Calculated properties

## monoclinic HfO2(-111) hydroxylated to 2.3 bridged and 2.3 terminal OH groups/nm², surface O atom (bonded to 3 Hf, and to Mo of the adsorbate; 1.1 Å below the adsorbate-free surface's top heavy atom) beside the adsorbed product of the step O-MoCl4* + H2O → O-MoCl3(OH)* + HCl (earlier: MoCl5 binds at O-H and loses Cl as HCl), coverage 0.76 per nm²
HSE06 ΔSCF on r2SCAN+rVV10 geometries results
remark: its lab check passed, but had no case like this; the product may have lower forms
O 1s binding energy (referenced to the vacuum level of the adsorbate-free surface, calibrated to one measured line): 535.83 eV
O 1s BE shift from the substrate signal: 0.63 eV